DFT results

ScHS₂ in Cmc2₁, no. 36 by G0W0 with the Bethe-Salpeter equation (from r2SCAN) (remark: estimated for the indirect exciton, with the direct one at 3.19 eV) → calculated optical gap by G0W0 and the Bethe-Salpeter equation 2.63 eV
NaSi₂BO₆ in C2, no. 5 by G0W0 with the Bethe-Salpeter equation (from r2SCAN) → calculated optical gap by G0W0 and the Bethe-Salpeter equation 7.81 eV, energy of the lowest direct exciton by G0W0 and the Bethe-Salpeter equation 7.81 eV, calculated binding energy of the exciton that the optical gap counts 0.87 eV
BeCO₃ in Ama2, no. 40 by G0W0 with the Bethe-Salpeter equation (from r2SCAN) (remark: estimated for the indirect exciton, with the direct one at 6.97 eV) → calculated optical gap by G0W0 and the Bethe-Salpeter equation 6.82 eV
KMg₂InCl₆ in Pmn2₁, no. 31 by G0W0 with the Bethe-Salpeter equation (from r2SCAN) → calculated optical gap by G0W0 and the Bethe-Salpeter equation 5.53 eV, energy of the lowest direct exciton by G0W0 and the Bethe-Salpeter equation 5.56 eV, calculated binding energy of the exciton that the optical gap counts 0.70 eV